First-principles data

At the DFT (PBEsol) level, the (11-20) face of In3GaPSb3 (space group No. 160) (6.6 Å thick film) shows an ionization energy of 4.75 eV.
At the DFT (PBEsol) level, the (100) face of UIrSi3 (space group No. 107) (6.2 Å thick film) shows a surface energy of 1.67 J/m².
According to DFT (PBEsol), the (11-20) face of ZrTiPt2Si2 (space group No. 160) (4.2 Å thick film) has a calculated band gap of 0.00 eV.
At the DFT (PBEsol) level, manganese(II,III) oxide (Mn3O4) (space group No. 88) shows a largest spin moment on one atom of 3.620 μB. Experiment gives Mn3O4 (hausmannite, I41/amd) an ordered moment of 3.64 μB (for Mn, 4.7 K, octahedral B site).
According to r2SCAN meta-GGA, a neutral nickel monovacancy in Rh3Ni (space group No. 139) (32-atom supercell) has a mean outward shift of the defect site's first shell of neighbours of -0.014 Å and a largest shift of a host atom of 0.018 Å.
According to r²SCAN+D3(BJ), the (010) face of calcium zirconate (CaZrO3) (space group No. 63) (5.2 Å thick film) has an ionization energy of 3.31 eV.
At the vdW-DF3-opt1 level, neutral antisite sulfur on the titanium sublattice in titanium disulfide (TiS2) (space group No. 87) (36-atom supercell, Ti-rich conditions) (remark: doubtful: it includes the strain energy of another functional's geometry) shows a formation energy of 7.30 eV.
At the DFT (PBEsol) level, Hf4Ta4Ga3Si (space group P2) shows a density of states within about 0.4 eV of the Fermi level of 0.456 states/eV per atom, a shear modulus (Hill average) of 109.6 GPa, a Young's modulus (Hill average) of 270.6 GPa, a highest zone-centre vibration of the computed cell of 361.0 cm⁻¹, an energy of mixing from HfTaGa and HfTaSi in the Ima2 structure of -5.739 meV/atom and a Poisson's ratio (Hill average) of 0.234.
According to r²SCAN+D3(BJ)-ATM, the (10-11) face of Ce2N2Se (space group No. 164) (6.1 Å thick film) has an ionization energy of 2.82 eV.
At the HSE06 hybrid DFT level, SnSiGeSe6 (space group No. 5) shows a calculated band gap of 2.18 eV.
According to HSE06 hybrid DFT, BaCuBiSe3 (space group No. 11) has a volume of 28.2 Å³ per atom.
According to DFT-LDA, the (110) face of Ag3CuAl2 (space group No. 99) (4.3 Å thick film) has a work function of 4.59 eV.
According to r2SCAN meta-GGA, aluminum-site palladium in rhombohedral perovskite BiAlO3 (sublattice concentration 1/8) has a substitution energy of 8.23 eV.
At the HSE06 hybrid DFT level, CaFe2SiP (space group No. 107) shows a density of states within about 0.2 eV of the Fermi level of 0.554 states/eV per atom.
At the HSE06+D3 level, ordered InTe0.5Se0.5 (space group No. 8) shows a mean spacing of the layers of 5.109 Å.
According to r²SCAN+SOC, HfNbCuSi2 (space group No. 12) has a density of states within about 0.4 eV of the Fermi level of 0.253 states/eV per atom.
At the HSE06 hybrid DFT level, a neutral gallium monovacancy in In2GaTe2Se (space group No. 107) (30-atom supercell, referenced to the pure elements) (remark: doubtful: it includes the strain energy of another functional's geometry) shows a formation energy of -0.01 eV.
At the r2SCAN meta-GGA level, a neutral nickel monovacancy in Ru2NiCuAl2 (space group No. 99) (24-atom supercell) shows a density of states within about 0.4 eV of the Fermi level of 0.869 states/eV per atom.
At the mTASK level, CaMnGe2O7 (space group No. 5) shows a largest spin moment on one atom of 3.182 μB.
According to r2SCAN meta-GGA, Mg3La3Cu3As2P4 (space group No. 8) has a density of 4.992 g/cm³, a mean distance to the nearest neighbour of 2.588 Å, a lattice constant a of 7.249 Å, a lattice constant b of 12.55 Å, a lattice constant c of 6.977 Å and a β of the conventional cell of 90.07 °.
According to DD-RSH-CAM, tantalum-site lead in double perovskite strontium aluminum tantalate (sublattice concentration 1/4) (remark: doubtful: the k-mesh, or the interpolation on it, may be too coarse) has a calculated widest gap near the Fermi level of 5.465 eV.
At the SevenNet-l3i5 (machine-learned potential) level, Fe4P2O11 (space group No. 2) (remark: not the ground state) shows a volume of 11.1 Å³ per atom.
According to r2SCAN meta-GGA, silicon-site zinc in Y5Si3 (space group No. 193) (sublattice concentration 1/12) has a lattice constant a of 8.459 Å, a lattice constant c of 6.432 Å, a mean distance from the doped site to its 11 nearest neighbours of 3.222 Å and a change in volume per atom of 0.629 %.
At the HSE06 hybrid DFT level, VOs (space group No. 221) shows a calculated band gap of 0.00 eV.